Calculated properties

* Nb: PET-OMAD-S (machine-learned potential) longitudinal sound velocity vl (polycrystalline) 4.486 km/s, isotropic aggregate VS 1.589 km/s, ΘD (elastic) 206.8 K [experiment: longitudinal speed of sound 4.92 km/s (polycrystal, 293 K), transverse speed of sound 2.11 km/s (ultrasonic), Debye temperature 275 K (low-temperature value)]
* InNi₄Y [F4̄3m, cubic]: PET-OMat-S (machine-learned potential) longitudinal sound velocity vl (polycrystalline) 4.953 km/s, isotropic aggregate VS 2.592 km/s, ΘD (elastic) 353.9 K
* Na4Ba3SrAs4 [P-43m]: GGA-PBEsol longitudinal sound velocity vl (polycrystalline) 3.481 km/s, isotropic aggregate VS 1.818 km/s, ΘD (elastic) 188.9 K
* Nb₂PtSi₂ [Immm, orthorhombic]: GGA-PBEsol longitudinal sound velocity vl (polycrystalline) 6.246 km/s, isotropic aggregate VS 3.468 km/s, ΘD (elastic) 465.3 K
* AgPtTi₆ [Pm3̄, cubic]: GGA-PBEsol longitudinal sound velocity vl (polycrystalline) 5.453 km/s, isotropic aggregate VS 2.759 km/s, ΘD (elastic) 366.6 K
* Ba₂NbO₆Sn [Fm3̄m, cubic]: MACE-MPA-0 (machine-learned potential) longitudinal sound velocity vl (polycrystalline) 5.243 km/s, isotropic aggregate VS 3.308 km/s, ΘD (elastic) 440.9 K
* GaSiSr [Pmmm, orthorhombic]: GGA-PBEsol longitudinal sound velocity vl (polycrystalline) 5.141 km/s, isotropic aggregate VS 3.165 km/s, ΘD (elastic) 364.5 K
* AlMn₂Si [P4/mmm, tetragonal]: GGA-PBEsol longitudinal sound velocity vl (polycrystalline) 7.127 km/s, isotropic aggregate VS 3.639 km/s, ΘD (elastic) 537.4 K
* Co2PdNi3As3 [Amm2]: GGA-PBEsol longitudinal sound velocity vl (polycrystalline) 5.365 km/s, isotropic aggregate VS 2.423 km/s, ΘD (elastic) 352.8 K
* Ta3VC2 [Pm]: GGA-PBEsol longitudinal sound velocity vl (polycrystalline) 5.748 km/s, isotropic aggregate VS 3.196 km/s, ΘD (elastic) 451.4 K
* MgPt₂Sc₂ [Immm, orthorhombic]: GGA-PBEsol longitudinal sound velocity vl (polycrystalline) 4.390 km/s, isotropic aggregate VS 2.128 km/s, ΘD (elastic) 269.3 K
* O₆PbSnTi₂ [I4mm, tetragonal]: GGA-PBEsol longitudinal sound velocity vl (polycrystalline) 4.363 km/s, isotropic aggregate VS 2.459 km/s, ΘD (elastic) 346.9 K
* BaLi₂P₂Sr [Imm2, orthorhombic]: DFT-LDA longitudinal sound velocity vl (polycrystalline) 5.113 km/s, isotropic aggregate VS 3.116 km/s, ΘD (elastic) 362.4 K
* HfOsCoGa [F-43m]: HSE longitudinal sound velocity vl (polycrystalline) 5.169 km/s, isotropic aggregate VS 2.925 km/s, ΘD (elastic) 396.9 K
* Mo₂N₄Ru₂TiV₃ [C2, monoclinic]: GGA-PBEsol (remark: doubtful: it relaxed to a cell whose proportions differ from the given one's by over 8%) longitudinal sound velocity vl (polycrystalline) 6.807 km/s, isotropic aggregate VS 3.517 km/s, ΘD (elastic) 526.6 K
* Ba₂O₆SnZr [Fm3̄m, cubic]: PET-OMAD-S (machine-learned potential) longitudinal sound velocity vl (polycrystalline) 6.345 km/s, isotropic aggregate VS 3.650 km/s, ΘD (elastic) 497.1 K
* Al4SbBi3 [P-43m]: GGA-PBEsol longitudinal sound velocity vl (polycrystalline) 3.656 km/s, isotropic aggregate VS 2.038 km/s, ΘD (elastic) 214.5 K
* CN₂Ta₂W [Amm2, orthorhombic]: GGA-PBEsol longitudinal sound velocity vl (polycrystalline) 6.889 km/s, isotropic aggregate VS 4.155 km/s, ΘD (elastic) 624.1 K
* SrCa3Se8 [P2]: GGA-PBEsol longitudinal sound velocity vl (polycrystalline) 3.970 km/s, isotropic aggregate VS 2.104 km/s, ΘD (elastic) 237.5 K
* Au₄La₃Y₃Zn₂ [I4/mmm, tetragonal]: GGA-PBEsol longitudinal sound velocity vl (polycrystalline) 3.400 km/s, isotropic aggregate VS 1.642 km/s, ΘD (elastic) 190.7 K
* V4SiS8 [F-43m]: PET-OMat-S (machine-learned potential) longitudinal sound velocity vl (polycrystalline) 5.816 km/s, isotropic aggregate VS 3.219 km/s, ΘD (elastic) 414.8 K
* Li12SbAs3 [Pm-3m]: GGA-PBEsol longitudinal sound velocity vl (polycrystalline) 5.225 km/s, isotropic aggregate VS 3.291 km/s, ΘD (elastic) 439.1 K
* antiperovskite Cr₃GaN: PET-OMAD-S (machine-learned potential) longitudinal sound velocity vl (polycrystalline) 7.341 km/s, isotropic aggregate VS 4.022 km/s, ΘD (elastic) 604.6 K
* Hf₂O₈Sr₂Zr [C2/m, monoclinic]: GGA-PBEsol longitudinal sound velocity vl (polycrystalline) 5.341 km/s, isotropic aggregate VS 2.783 km/s, ΘD (elastic) 375.9 K
* Cu₄MgZn [F4̄3m, cubic]: PET-OMat-S (machine-learned potential) longitudinal sound velocity vl (polycrystalline) 4.633 km/s, isotropic aggregate VS 2.286 km/s, ΘD (elastic) 318.7 K
* CrLi₂S₄Ti [P2/m, monoclinic]: GGA-PBEsol longitudinal sound velocity vl (polycrystalline) 6.134 km/s, isotropic aggregate VS 3.647 km/s, ΘD (elastic) 485.9 K
* Li4AuCl3 [Pm-3m]: PET-MAD-S 1.6 (machine-learned potential) longitudinal sound velocity vl (polycrystalline) 3.888 km/s, isotropic aggregate VS 2.251 km/s, ΘD (elastic) 284.9 K
* Ga₂Ge₃InLa₃Y₃ [C2, monoclinic]: GGA-PBEsol longitudinal sound velocity vl (polycrystalline) 4.381 km/s, isotropic aggregate VS 2.523 km/s, ΘD (elastic) 284.2 K
* Cu₄HfPt [F4̄3m, cubic]: SevenNet-l3i5 (machine-learned potential) longitudinal sound velocity vl (polycrystalline) 4.060 km/s, isotropic aggregate VS 1.783 km/s, ΘD (elastic) 250.9 K
* Cd2Mg2STeSe2 [Amm2]: GGA-PBEsol longitudinal sound velocity vl (polycrystalline) 3.893 km/s, isotropic aggregate VS 1.831 km/s, ΘD (elastic) 202.7 K
* NbO₄Sc [C2/m, monoclinic]: r²SCAN longitudinal sound velocity vl (polycrystalline) 7.667 km/s, isotropic aggregate VS 3.657 km/s, ΘD (elastic) 510.9 K
* GaB3N4 [P-43m]: PET-OMAD-S (machine-learned potential) longitudinal sound velocity vl (polycrystalline) 11.52 km/s, isotropic aggregate VS 7.031 km/s, ΘD (elastic) 1201 K